Simulation summary

1. cubic BAs (space group F-43m), Pt_i migration, path: the lowest for long-range travel, charge 0: HSE06 (remark: not checked against measurements) migration barrier E_m 1.16 eV, volume of migration, defined as +∂E_m/∂p 5.6 Å^3, biaxial strain sensitivity of the activation energy for migration, (001) plane, tension positive, signed minimum over orientations -112 meV/%, biaxial strain sensitivity of the activation energy for migration, (001) plane, tension positive, signed maximum over orientations -9 meV/%, minimum strain derivative of the migration barrier over orientations, uniaxial stress along [110] (tensile strain positive) -112 meV/%, maximum strain derivative of the migration barrier over orientations, uniaxial stress along [110] (tensile strain positive) 103 meV/%
2. MoC (space group P-6m2), Re_i migration: PBEsol on r2SCAN geometries (remark: not checked against measurements) in-plane migration barrier, (001) plane 2.87 eV, E_m (3D), upper bound 4.09 eV, solution energy at the highest saddle point, relative to bulk Re 11.89 eV, ΔE (true interstitial − most stable form, on a host atom's site) 0.27 eV, activation energy for migration as a true interstitial, with no stop on a host atom's site 2.61 eV
3. ScAl (space group Pm-3m), vacancy-mediated Mg diffusion, substitutional on the Sc site, paired with V_Sc: PBEsol on r2SCAN geometries (remark: not checked against measurements; the whole cell distorts, so it may depend on the cell's size; an upper bound; activation energies built on it missed their lab check) migration barrier in all three dimensions 1.66 eV, maximum saddle-point energy of the dopant-moving jumps, with the lowest dopant–vacancy pair as zero 1.34 eV
4. Ir (space group Fm-3m), Be migration by the vacancy mechanism, on Ir's site, paired with a vacancy of Ir: PBEsol on r2SCAN geometries (remark: not checked against measurements) migration barrier in all three dimensions 1.90 eV, maximum saddle-point energy of the dopant-moving jumps, with the lowest dopant–vacancy pair as zero 0.30 eV, vacancy–solute binding energy, positive for attraction -0.12 eV